When the (010) face of TiMo3 (Cmmm, #65) (9.0 Å thick layer) is calculated with GGA-PBEsol, the surface energy is 2.82 J/m².
When P on the S site (site 3 of 4) in TaNb2WS8 (P-6m2, #187) (substitution level 1/32) is calculated with rVV10, the substitution energy is 2.05 eV.
When Na on the In site in A15 Nb3In (substitution level 1/8) is calculated with HSE, the density of states within about 0.4 eV of the Fermi level is 0.876 states/eV per atom.
When the (11-20) face of RuPtAl4 (R-3m, #166) (8.3 Å thick layer) is calculated with PET-OMAD-S (machine-learned potential), the surface energy is 1.41 J/m².
We ran r2SCAN+rVV10 on Bi2In2STe5 (P2/m) (remark: doubtful: it includes the strain energy of another functional's geometry) and found that its formation energy is -0.32 eV per atom.
We ran AM05 on LaAuIn (Pnma) and found that its theoretical band gap is 0.00 eV.
When a neutral Se monovacancy (site 5 of 6) in Pt5S3Se6Te (P3m1, #156) (45-atom supercell) is calculated with rVV10, the density of states within about 0.4 eV of the Fermi level is 0.337 states/eV per atom.
We ran r2SCAN-L on Y4Zn3Ga (R-3m, #166) and found that its density of states within about 0.4 eV of the Fermi level is 0.754 states/eV per atom.
When an ultrathin sheet of VTeSe4 (P-1, #2) (number of layers: 1) is calculated with r2SCAN+D3(BJ), the cleavage energy is 0.41 J/m².
We ran rMS-RPBEl on Cr on the W site in inverse trirutile WV2O6 (substitution level 1/4) (remark: doubtful: it includes the strain energy of another functional's geometry) and found that its substitution energy is -0.32 eV.
When the (110) face of RuPtNi2 (P4/mmm, #123) (11.2 Å thick layer) is calculated with r²SCAN, the work function is 5.12 eV.
We ran TM on Ti2PtNiAl2 (P-6m2, #187) and found that its density of states within about 0.4 eV of the Fermi level is 0.811 states/eV per atom.
We ran rVV10 on a sheet of AlPSiS (P3m1) (3 layers) and found that its hole mass (harmonic mean over directions) is 4.616 m_e.
When a neutral W vacancy (15-fold site) in V8W5 (R-3m) (52-atom cell, V-rich) is calculated with r2SCAN+SOC (remark: doubtful: it includes the strain energy of another functional's geometry), the formation energy is 5.29 eV.
When RuIr (P-6m2, #187) is calculated with rev-vdW-DF2 (remark: doubtful: it includes the strain energy of another functional's geometry), the formation energy is -0.01 eV per atom.
We ran HSE on Cd substituting for Ga (site 3 of 3) in Ga7P3As4 (R3) (1 in 14) and found that its theoretical widest gap near the Fermi level is 1.660 eV and its theoretical gap between filled and empty levels is 0.000 eV.
We ran HISS on the (11-20) face of InAu2Sb (R-3m, #166) (10.4 Å thick layer) (remark: doubtful: the cell's symmetry or starting geometry may have kept it from a lower structure) and found that its work function is 4.62 eV.
When S on the Cl site in matlockite-type GdOCl (substitution level 1/8) is calculated with DD-r2SCANH, the theoretical widest gap near the Fermi level is 3.602 eV, the theoretical gap between filled and empty levels is 2.451 eV, the net spin moment of the cell is 57 μB and the largest spin moment on one atom is 6.950 μB.
We ran HSE on Zn on the Au site (next to 6 Bi and 2 Cu) in Au2Cu4Sn3Bi3 (P3m1, #156) (substitution level 1/6) and found that its density of states within about 0.4 eV of the Fermi level is 0.361 states/eV per atom.
We ran HSE on Ni substituting for Fe in K2TlFeO4 (I-4) (1 in 4) (remark: not the ground state) and found that its theoretical widest gap near the Fermi level is 2.075 eV, its theoretical gap between filled and empty levels is 2.075 eV, its net spin moment of the cell is 18 μB and its largest spin moment on one atom is 4.077 μB.
We ran r²SCAN on the (110) face of Y4ScCu5 (P4/mmm, #123) (7.2 Å thick layer) and found that its mean distance to the nearest neighbour is 2.830 Å, its distance between the film's outermost nuclei is 4.950 Å and its shortest distance between two atoms is 2.625 Å.
We ran HSE on SrCa2Mg3O6 (C2/m, #12) and found that its volume is 12.3 Å³ per atom.
We ran HSE12s on In on the Zn site in a sheet of SnZnSSe (substitution level 1/9) (remark: doubtful: the k-mesh, or the interpolation on it, may be too coarse) and found that its electron affinity is 4.15 eV.
When Ca substituting for Rb in RbI3 (Pnma) (1 in 8) is calculated with GGA-PBEsol, the substitution energy is -0.59 eV.
When the (110) face of Rh5Ni (P4/mmm, #123) (3.8 Å thick layer) is calculated with BEEF-vdW, the density of states within about 0.2 eV of the Fermi level is 2.342 states/eV per atom.
We ran r2SCAN+rVV10 on MgP4 (P2_1/c, #14) and found that its median energy of the optical transitions is 4.834 eV.
When the (100) surface of Pd2Ni (I4/mmm) (4.1 Å film) is calculated with r²SCAN, the surface energy is 1.89 J/m².
When P on the Te site (site 6 of 8) in Cd3Hg5Te8 (Cm, #8) (substitution level 1/16) is calculated with r2SCAN+D3(BJ)-ATM, the theoretical gap between filled and empty levels is 0.000 eV.
We ran HISS on an ultrathin sheet of GaSF (Pnnm, #58) (layer count 4) and found that its ionization energy is 9.89 eV.
We ran r2SCAN+SOC on the (110) face of ScHfP2 (I4_1/amd, #141) (3.7 Å thick layer) and found that its work function is 3.66 eV.
We ran HSE on a neutral Rh antisite on the Ca site in Ca2Rh3AlSi4 (P-4m2, #115) (30-atom host supercell, chemical potentials taken from the elemental phases) (remark: doubtful: it includes the strain energy of another functional's geometry) and found that its formation energy is 1.30 eV.
We ran HSE on TlAt (Fm-3m, #225) and found that its theoretical band gap is 2.29 eV.